Simulation summary

The point defect V_Ta^{0} (site 2 of 2) in Ta4MnS8 in P63/mmc, No. 194 (supercell size: 26 atoms) was studied in WC (remark: doubtful), where its density of states within about 0.4 eV of the Fermi level equals 0.414 states/eV per atom and its spin polarisation near the Fermi level equals 22.03 %.